At the GGA-PBE level, W2AlLiO8 (space group P2) (-1.5% equibiaxial strain in (100)) shows a length of lattice vector a of 4.638 Å, a b-axis length of 5.570 Å, a unit-cell parameter c of 4.825 Å, a calculated density of 7.055 g/cm^3, a mean NN distance of 1.868 Å and a shortest O nearest-neighbour distance of 1.811 Å.

According to r²SCAN, Sn2CuAg5 (space group Pmm2) (under uniaxial strain of -1% in the [010] direction) has a length of lattice vector a of 4.741 Å, a b-axis length of 5.836 Å, a unit-cell parameter c of 5.218 Å, a calculated density of 9.664 g/cm^3, a mean NN distance of 2.876 Å and a shortest Sn nearest-neighbour distance of 2.883 Å.

According to r²SCAN, ordered W0.5Mo0.5N (space group Imm2) has a length of lattice vector a of 2.851 Å, a b-axis length of 11.44 Å, a unit-cell parameter c of 4.951 Å, a calculated density of 12.66 g/cm^3, a mean NN distance of 2.165 Å and a shortest Mo nearest-neighbour distance of 2.166 Å.

According to rev-vdW-DF2, NbWSe3Te (space group P3m1) (+2% biaxial strain in the (0001) plane) has a length of lattice vector a of 3.504 Å, a unit-cell parameter c of 12.99 Å, a calculated density of 7.707 g/cm^3, a mean NN distance of 2.624 Å, a shortest Te nearest-neighbour distance of 2.744 Å and a longest center-to-vertex distance in the Te coordination polyhedron of 2.744 Å.